Simulation summary

formula & symmetry & case & method & Ir isomer shift relative to Ir metal [mm/s] \\
\hline
TiRhIrPt & Pmmm, #47 & 193Ir Mössbauer effect & r2SCAN & 0.64 \\
Hf4IrBi2 & I4/mcm & 193Ir Mössbauer spectrum & r2SCAN & 1.88 \\
La$_3$Ir$_2$Ga$_4$ & C2/m, #12 & 193Ir Mössbauer effect & r2SCAN & 1.25 \\
Sc$_3$Rh$_2$IrSn$_3$ & P$\bar{6}$2m, #189 & 193Ir Mössbauer effect & r2SCAN & 0.17 \\
Sr$_2$Ir$_2$Ge$_2$B & C2/m, #12 & 193Ir Mössbauer effect & r2SCAN & 0.83 \\
Hf$_4$IrCu$_3$ & Pmmm, #47 & 193Ir Mössbauer effect & r2SCAN & 2.12 \\
TaIrAu & Imm2, #44 & 193Ir Mössbauer effect & r2SCAN & 0.19 \\
Y$_2$Ni$_2$Ir & C2/c, #15 & 193Ir Mössbauer effect & r2SCAN & 1.51 \\
La8RhIr3Au4 & R-3m & 193Ir Mössbauer spectrum & r2SCAN & 3.67 \\
IrCl6F2 & P21/c & 193Ir Mössbauer spectrum & r2SCAN+rVV10 & -0.92 \\
Ca4Ir2Zn3 & C2/m & 193Ir Mössbauer spectrum & r2SCAN & 0.99 \\
Ca$_2$Ag$_2$IrO$_6$ & C2/m, #12 & 193Ir Mössbauer effect & r2SCAN & 0.74 \\
Cr$_2$CoIr & Pmm2, #25 & 193Ir Mössbauer effect & r2SCAN & 1.43 \\
BaFe$_2$IrO$_6$(O$_2$) & C2/m, #12 & 193Ir Mössbauer effect & r2SCAN & 0.56 \\
CaIrGa3Al & Pmma & 193Ir Mössbauer spectrum & r2SCAN & 0.48 \\
CaCoIr & Imma, #74 & 193Ir Mössbauer effect & r2SCAN & 1.52 \\